Calculated properties

scheelite-type LiBiF₄(001) surface, 11.2 Å thick layer | HSE06 | computed smallest direct gap: 5.956 eV
CeNiB₄ [No. 139], barium replacing cerium (21-fold site), on 1 of 4 sublattice sites | r2SCAN | substitution energy: 3.01 eV